monolayer of MoS2, then modified (S replaced by 2 O: 2.9 per nm²), recoil ejection of S from the surface, single trajectory, S bonded to 4 Mo atoms of the slab and 2.17 Å lower than the highest atom, given 7.75 eV of kinetic energy along the outward normal, 1.40 nm² supercell, T = 0 K
functional: r²SCAN molecular dynamics
peak retarding force on the recoiling sulfur atom: 4.60 eV/Å
upward displacement of the S atom at maximum force: 0.89 angstrom
outgoing angle θ_out measured from the normal as the S gets clear of the surface: 10 °
lateral KE of the ejected S as it comes clear: 0.02 eV
slab KE as S clears the surface: 1.01 eV
Δr_max of the slab atoms as the ejected S comes clear: 0.54 angstrom